First-principles data

CaLaPt4 (space group F-43m), Au substituting for Pt, 1 in 16
functional: MACE-MPA-0 (machine-learned potential)
ΔE_sub: 0.63 eV

SrBi2O4 (space group C2/m), Lu atom occupying a Sr lattice site, 1 in 4
functional: HSE06+D3(BJ)
remark: doubtful: it includes the strain energy of another functional's geometry
ΔE_sub: -0.38 eV

Cs3H2Br (space group P-3m1), Ba atom occupying a Cs lattice site (next to 6 H), 1 in 12
functional: r²SCAN
ΔE_sub: 0.37 eV

Mg2Ag2In (space group P4/mbm), Sn atom occupying an In lattice site, 1 in 6
functional: r²SCAN
ΔE_sub: 0.26 eV